DFT results

Q: What does PBEsol+D3(BJ) give for MgHg2BeZn2S6 (space group Cm) (remark: doubtful: it includes the strain energy of another functional's geometry)?
A: The heat of formation is -0.8 eV/atom.

Q: What does DFT (PBEsol) give for C2Hf3N2Zr (space group P4mm, no. 99)?
A: The calculated E_gap is 0.0 eV.

Q: What does MS1 give for InYZr (space group P6_3/mmc, no. 194) (at the lattice parameters of ScZrIn)?
A: The mean density of states in a window of roughly ±0.2 eV centred on E_F is 1.266 states/eV per atom.

Task: estimate the r2SCAN+D3(BJ) result for ZrOHI (space group R-3m) (at 2 GPa).
Answer: (V − V_0)/V_0 -3.688 %

Q: What does DFT-LDA give for CsK3O6Pb4 (space group R3, no. 146)?
A: The hole effective mass m_h* harmonically averaged over directions is 0.292 m₀ and the alloy formation enthalpy from the I213 parent compounds K2Pb2O3 and Cs2Pb2O3 is 14.48 meV per atom.

Q: What does PET-MAD-S 1.6 (machine-learned potential) give for L12 Rh3Zr (biaxially strained by +2.4% in the (111) plane)?
A: The strain energy is 22.39 meV per atom and the avg. in-plane stress (+ = tension) is 9.194 GPa.

Q: What does AM05 give for CdN2Ti (space group R-3m, no. 166)?
A: The calculated direct band gap is 1.115 eV.

Task: estimate the PET-OMAD-S (machine-learned potential) result for Al4AsB2Sb5 (space group P3m1, no. 156) ([0001]–[1-100] shear strain: +4.5%).
Answer: strain energy 3.987 meV per atom and shear stress component 1.199 GPa

Task: estimate the DFT (PBEsol) result for Al2Co2Ni (space group R3m, no. 160).
Answer: isotropic aggregate V_S 3.414 km s⁻¹ and θ_D from the mean sound velocity 505.8 K

Task: estimate the r2SCAN meta-GGA result for Hg3STe2 (space group Imm2, no. 44).
Answer: lowest zone-center optical phonon frequency (negative if imaginary) 17.76 1/cm

Q: What does HSE06 hybrid DFT give for Ge2PbTe3 (space group Cm, no. 8)?
A: The calculated direct band gap is 1.198 eV and the hole effective mass m_h* harmonically averaged over directions is 0.201 m₀.

Q: What does HSE06 hybrid DFT give for Ca3STe2 (space group P-3m1)?
A: The calculated E_gap is 2.2 eV.